First-principles data

## MgO3V (space group Cmcm), Au replacing Mg (Au_{Mg}), 1 out of 6
PBEsol results
net spin magnetisation per cell: 5 Bohr magnetons
maximum site-projected spin moment: 0.739 Bohr magnetons

## F5PdSr (space group C2/c), Ir replacing Pd (Ir_{Pd}), 1 out of 4
PBEsol results
net spin magnetisation per cell: 1 Bohr magnetons
maximum site-projected spin moment: 0.419 Bohr magnetons

## Cl2F2RbSc (space group P4/mmm), neutral missing Rb atom (v_{Rb}), cell size N_atoms = 24
LDA results
net spin magnetisation per cell: 0.925 Bohr magnetons
maximum site-projected spin moment: 0.084 Bohr magnetons

## AsGaNa (space group C2/m), neutral Ga-on-As antisite (Ga_{As}), cell size N_atoms = 36
PBEsol results
remark: doubtful
net spin magnetisation per cell: 0.488 Bohr magnetons
maximum site-projected spin moment: 0.057 Bohr magnetons

## CuNi3Pt12 (space group P4/mmm), Ag replacing Pt (Ag_{Pt}) (site 3 of 5), dopant: Ag, 8.33%
LDA (VWN) results
remark: doubtful
net spin magnetisation per cell: 2.369 Bohr magnetons

## Sc3GaN4 (space group C2/m), neutral Ga vacancy, 32-atom cell
SCAN+rVV10 results
remark: doubtful: the moment doesn't fit the electron count, so bands are partly filled on this k-mesh
net spin magnetisation per cell: 1.431 Bohr magnetons
maximum site-projected spin moment: 0.165 Bohr magnetons

## MoO2 (space group Fm-3m), P replacing O (P_{O}), 1 out of 32
vdW-DF2 results
net spin magnetisation per cell: 31 Bohr magnetons
maximum site-projected spin moment: 1.652 Bohr magnetons

## MgO6Pd3 (space group Cmmm), Au replacing Pd (Au_{Pd}) (6-fold site), 1 out of 12
HLE17 results
net spin magnetisation per cell: 0.967 Bohr magnetons
maximum site-projected spin moment: 0.237 Bohr magnetons

## Ag4Rb2S3 (space group C2/m), Pb replacing Ag (Pb_{Ag}) (8-fold site), dopant: Pb, 12.5%
HSE12 results
remark: doubtful
net spin magnetisation per cell: 0.333 Bohr magnetons
maximum site-projected spin moment: 0.051 Bohr magnetons

## MnRb2Se2 (space group Ibam), Cu replacing Mn (Cu_{Mn}), 1 out of 6
r²SCAN results
remark: not the ground state
net spin magnetisation per cell: 24 Bohr magnetons
maximum site-projected spin moment: 4.428 Bohr magnetons

## Gd2Nb2O7P (space group P1), large pair separation
PBEsol+U results
net spin magnetisation per cell: 28 Bohr magnetons
maximum site-projected spin moment: 6.855 Bohr magnetons

## AgAlSe2 (space group P-4m2), neutral Ag-on-Se antisite, 32-atom cell
r²SCAN results
net spin magnetisation per cell: 1 Bohr magnetons
maximum site-projected spin moment: 0.117 Bohr magnetons

## α-O2Pb, Li replacing Pb (Li_{Pb}), 1 out of 8
r²SCAN results
net spin magnetisation per cell: 3.031 Bohr magnetons
maximum site-projected spin moment: 0.818 Bohr magnetons

## Cs3F6Rh (space group R-3), neutral missing F atom (v_{F}), cell size N_atoms = 30
mBJ results
net spin magnetisation per cell: 1 Bohr magnetons
maximum site-projected spin moment: 0.814 Bohr magnetons

## wurtzite InP (space group P63mc), Ta substituting for In, 1 in 18
r²SCAN results
net spin magnetisation per cell: 2 Bohr magnetons
maximum site-projected spin moment: 0.957 Bohr magnetons

## Ba4IrO6 (space group R-3c), Pt substituting for Ir, 1 in 4
SOGGA11 results
net spin magnetisation per cell: 3.001 Bohr magnetons
maximum site-projected spin moment: 0.558 Bohr magnetons